First-principles data

compound; space group; functional; result
monoclinic RuLa6Te5; C2/m; r2SCAN+rVV10; "mean Bader effective charge QB of La 1.48 e; mean Bader effective charge QB of Ru -2.22 e; mean Bader effective charge QB of Te -1.33 e"
Ba3PtIn; C2/m; r²SCAN; "mean Bader effective charge QB of Ba 1.07 e; mean Bader effective charge QB of Pt -1.68 e; mean Bader effective charge QB of In -1.52 e"
RbPuGeS4; P-1; r2SCAN+rVV10; "mean Bader effective charge QB of Rb 0.84 e; mean Bader effective charge QB of Pu 1.87 e; mean Bader effective charge QB of Ge 1.40 e; mean Bader effective charge QB of S -1.03 e"
hexagonal In3Ir2Mg3; P-62m; r²SCAN; "mean Bader effective charge QB of Mg 1.59 e; mean Bader effective charge QB of Ir -2.09 e; mean Bader effective charge QB of In -0.20 e"
hexagonal AuCuY2O4; P-6m2; r²SCAN; "mean Bader effective charge QB of Y 2.24 e; mean Bader effective charge QB of Cu 0.54 e; mean Bader effective charge QB of Au 0.36 e; mean Bader effective charge QB of O -1.34 e"
orthorhombic RhCa7N6; Ibam; r²SCAN; "mean Bader effective charge QB of Ca 1.40 e; mean Bader effective charge QB of Rh 0.67 e; mean Bader effective charge QB of N -1.74 e"
K3Au3Sb2; R-3m; r2SCAN+rVV10; "mean Bader effective charge QB of K 0.78 e; mean Bader effective charge QB of Au -0.51 e; mean Bader effective charge QB of Sb -0.40 e"
tetragonal Ir4NiY2Ge3; P-4m2; r²SCAN; "mean Bader effective charge QB of Y 1.84 e; mean Bader effective charge QB of Ni 0.05 e; mean Bader effective charge QB of Ir -1.16 e; mean Bader effective charge QB of Ge 0.30 e"
Mg4Au5Bi; P4/mmm; r²SCAN; "mean Bader effective charge QB of Mg 1.63 e; mean Bader effective charge QB of Au -1.37 e; mean Bader effective charge QB of Bi 0.34 e"
FePt9In2; P4/mmm; r²SCAN; "mean Bader effective charge QB of Fe 1.07 e; mean Bader effective charge QB of Pt -0.37 e; mean Bader effective charge QB of In 1.14 e"
monoclinic Sc3YSe6; P21/m; r²SCAN; "mean Bader effective charge QB of Y 1.96 e; mean Bader effective charge QB of Sc 1.81 e; mean Bader effective charge QB of Se -1.23 e"
hexagonal Ru3HoB2; P6/mmm; r²SCAN; "mean Bader effective charge QB of Ho 1.59 e; mean Bader effective charge QB of Ru -0.33 e; mean Bader effective charge QB of B -0.30 e"
rhombohedral Hg2NaCsBr6; R-3; r2SCAN+rVV10; "mean Bader effective charge QB of Cs 0.88 e; mean Bader effective charge QB of Na 0.87 e; mean Bader effective charge QB of Hg 0.78 e; mean Bader effective charge QB of Br -0.55 e"
monoclinic Pb4Po3I2; C2/m; r2SCAN+rVV10; "mean Bader effective charge QB of Pb 0.71 e; mean Bader effective charge QB of Po -0.60 e; mean Bader effective charge QB of I -0.54 e"
monoclinic AgMg3Sc; C2/m; r²SCAN; "mean Bader effective charge QB of Sc 0.42 e; mean Bader effective charge QB of Mg 0.64 e; mean Bader effective charge QB of Ag -2.34 e"
triclinic Au2Ag9Cu; P-1; r²SCAN; "mean Bader effective charge QB of Cu 0.19 e; mean Bader effective charge QB of Ag 0.05 e; mean Bader effective charge QB of Au -0.32 e"
tetragonal ZrMgSc; P4/nmm; r²SCAN; "mean Bader effective charge QB of Sc 0.99 e; mean Bader effective charge QB of Mg -0.34 e; mean Bader effective charge QB of Zr -0.65 e"
tetragonal AlRuY2; P4/mmm; r²SCAN; "mean Bader effective charge QB of Y 1.48 e; mean Bader effective charge QB of Ru -1.84 e; mean Bader effective charge QB of Al -1.12 e"
PdSn4; P4/nbm; r²SCAN; "mean Bader effective charge QB of Pd -0.79 e; mean Bader effective charge QB of Sn 0.20 e"
orthorhombic RuMo2Nb3; Cmmm; r²SCAN; "mean Bader effective charge QB of Nb 0.80 e; mean Bader effective charge QB of Mo -0.56 e; mean Bader effective charge QB of Ru -1.28 e"
monoclinic AlYTe2; Pm; r2SCAN+rVV10; "mean Bader effective charge QB of Y 1.71 e; mean Bader effective charge QB of Al 0.86 e; mean Bader effective charge QB of Te -1.28 e"
monoclinic Au2ZnF12; C2/c; r²SCAN; "mean Bader effective charge QB of Zn 1.59 e; mean Bader effective charge QB of Au 2.21 e; mean Bader effective charge QB of F -0.50 e"
tetragonal Ru2CoV3; P4/mmm; r²SCAN; "mean Bader effective charge QB of V 1.04 e; mean Bader effective charge QB of Co -0.80 e; mean Bader effective charge QB of Ru -1.15 e"
rhombohedral CsPCl6; R-3m; r2SCAN+rVV10; "mean Bader effective charge QB of Cs 0.90 e; mean Bader effective charge QB of P 2.14 e; mean Bader effective charge QB of Cl -0.51 e"